1. pristine Cu(111), H2O adsorbed on a full inhibitor layer of 2,2,6,6-tetramethyl-3,5-heptanedione (enol) (bound by Hthd → C11H19O2* + ½ H2; 1.3 per nm²), 1.48 nm² supercell, gas pressure 10 Pa: transition-state theory on rev-vdW-DF2//r²SCAN+rVV10 (remark: r2SCAN+rVV10 missed its lab check on layers' densities and losses; includes a rearrangement of the surface) log10 θ_eq of the intact molecule at 250 °C, neglecting reactions -5.9
2. gas-phase dissociative electron attachment e⁻ + EtSH → CH2SH⁻ + CH3, parent molecule: ethanethiol: CCSD(T)//ωB97X-D3(BJ) (remark: not checked against measurements) reaction threshold energy from thermochemistry at 0 K 2.97 eV
3. gas-phase dissociative electron attachment e⁻ + BMe2Cl → BMe2⁻ + Cl: r²SCAN-D4//ωB97X-D3(BJ) (remark: not checked against measurements) reaction threshold energy from thermochemistry at 0 K 5.37 eV
4. the reaction BH3* + F* → BH2* + HF* on Mo(110) precovered with 7.1 F per nm², 1.12 nm² cell: harmonic transition-state theory on rev-vdW-DF2 (remark: this method missed its lab check on clean surfaces' barriers; the layer rearranges into a higher form than its reference, and a lower one may exist) log10 of the forward rate coefficient in s⁻¹ per surface site at 200 °C, for unit coverages of the reactants -0.6, log10 of the forward rate coefficient in s⁻¹ per surface site at 300 °C, for unit coverages of the reactants 2.0, log10 of the forward rate coefficient in s⁻¹ per surface site at 400 °C, for unit coverages of the reactants 3.8
5. gaseous NiCl2(OMe2)⁻, doublet, in loosely held pieces, anion of: dichloro(dimethyl ether)nickel: ωB97X-D3(BJ) zero-point vibrational energy (ZPVE) 2.260 eV
6. hydroxylated m-HfO2(-111) surface (OH coverage: 2.3 nm⁻² terminal, 2.3 nm⁻² bridging), band of the bend of OH bonded to two Hf (the higher in wavenumber of 2 such; one mode per cell) at the reacting site before the step O-H* + ZnEt2 → O-ZnEt* + C2H6, lateral cell size 1.3 nm²: r²SCAN+rVV10 (remark: such values missed their lab check in r2SCAN+rVV10) harmonic vibrational frequency 1089 cm^-1, ω_harm (D in place of H) 790 cm^-1
7. gas-phase reaction Ag(dmamp) → Ag + dmamp, dmamp: 1-dimethylamino-2-methyl-2-propoxo: a collision-limit estimate on ωB97M(2)//PBE0-D3(BJ) (remark: not checked against measurements) log10(k∞,max/s⁻¹) at 200 °C -7.9, log10(k∞,max/s⁻¹) at 300 °C -3.6, log10(k∞,max/s⁻¹) at 400 °C -0.5
8. a 2-atom Pd cluster on bare α-Al2O3(0001), lowest form found, unreacted with the surface: r²SCAN+rVV10 (remark: this method missed its lab check; this method wrongly makes the bulk metal magnetic; the flat form isn't level) E_f/atom, referenced to the bulk metal 2.25 eV
9. Mn impurity at the hcp Ru (11-21)[1-100] symmetric tilt GB, substituted for Ru, areal solute concentration 4.77 atoms/nm²: PBEsol + Landauer transport (remark: the same calculation in r2SCAN missed its lab check on pure metals' clean boundaries; the functionals differ widely on the added resistance; what a magnetic solute adds depends strongly on the functional; may not be converged) spin-up areal resistance 0.867 fΩ m², AR_↓ 1.06 fΩ m²
10. LaNiSi2 (Cmcm, No. 63), r²SCAN geometry, c < a < b setting: r²SCAN + Boltzmann transport with a constant mean free path (remark: not checked against measurements) relative resistivity change in a transverse magnetic field (orbital effect, averaged over three axes, B times mean free path of 100 T nm) 2.1 %, relative resistivity change in a transverse magnetic field (orbital effect, averaged over three axes, B times mean free path of 1000 T nm) 44 %, orbital Δρ_∥/ρ_0 averaged over three axes at Bℓ = 100 T·nm 0.95 %, orbital Δρ_∥/ρ_0 averaged over three axes at Bℓ = 1000 T·nm 17 %
11. the reaction Ru(acac)2(CO)2(g) + 8 AlH3(N(CH3)3)(g) → RuAl6(s) + 2 AlH2(acac)(g) + 8 N(CH3)3(g) + 2 CO(g) + 10 H2(g), acac: acetylacetonate: RPBE//rev-vdW-DF2 (remark: this method missed its lab check, putting depositions too far uphill) ΔE_rxn (electronic) -4.53 eV, thermodynamic driving force as ΔG of reaction at 200 °C, each gas at 1 bar -13.02 eV, thermodynamic driving force as ΔG of reaction at 300 °C, each gas at 1 bar -14.64 eV, thermodynamic driving force as ΔG of reaction at 400 °C, each gas at 1 bar -16.28 eV
12. the aqueous conversion of [WO2(C6H4NO2)(OH)(H2O)] (distorted octahedral, singlet, ligand bound by 1 carboxyl O and 1 ring N) to [WO2(C6H4NO2)(OH)] (trigonal bipyramidal, singlet, ligand bound by 1 carboxyl O and 1 ring N), balanced by liquid water; ligand, in any protonation state: picolinate: ωB97M-V/SMD//B3LYP-D4 with no outer waters (remark: not checked against measurements) standard-state Gibbs free energy change (25 °C) 20.5 kJ/mol
13. (110) surface of tungsten carrying 8.0 F per nm² on the terrace, etch step *WOF3 + *F → WOF4(g) (the W is an adatom, and takes F from the terrace), lateral cell area of 1.13 nm²: transition-state theory on r²SCAN+rVV10 (remark: not checked against measurements; the products lie above the transition state) log10 of the rate constant for crossing the barrier (in s⁻¹) at 25 °C -3.0, log10 of the rate constant for crossing the barrier (in s⁻¹) at 250 °C 3.5, log10 of the rate constant for crossing the barrier (in s⁻¹) at 600 °C 7.0
14. ScAl7N8 (Cm, No. 8), Ni dopant on an Al site, chemically ordered alloy, 2a site, 4 N neighbors, mean bond length 1.91 Å: DFT-HSE06 (remark: a charge may not be stable; the carriers may be the host's own; this method missed its lab check) most positive stable charge 3 e
15. polar orthorhombic HfO2 with Ce substituting for 18.8% of the cations, 0 GPa, one Hf26Ce6O64 quasirandom supercell, spatially uniform +P to −P switching, cross-plane oxygen motion through Pbcm: DFT-r2SCAN (remark: not checked against measurements) polarisation switching barrier 157.3 meV per formula unit, ΔE between final and initial polarization states, E_final − E_initial, with dopants kept on their original sites 1.1 meV per formula unit, ½ΔP on switching, c-axis component 74.3 μC cm⁻²
16. rearranged a-Si3N4 slab with NH2 and NH species, one impact of a neutral 25 eV Ar atom, incident along the normal, aimed at a point 0.1 Å from the middle of the widest gap between the top atoms, on a line that passes 1.87 Å from H 2.1 Å below the top and 0.54 Å from N 3.1 Å below the top, slab at 0 K, depths below the host's highest atom, negative above it: r²SCAN molecular dynamics (remark: one trajectory, not a mean; a learned potential made the glass) shortest projectile–atom distance in the 40.5 fs snapshot 2.13 Å, shortest projectile–atom distance in the 56.4 fs snapshot 2.44 Å, shortest projectile–atom distance in the 134.4 fs snapshot 2.11 Å, shortest projectile–atom distance in the 194.3 fs snapshot 2.41 Å, shortest projectile–atom distance in the 239.2 fs snapshot 2.63 Å, shortest projectile–atom distance in the 298.7 fs snapshot 3.26 Å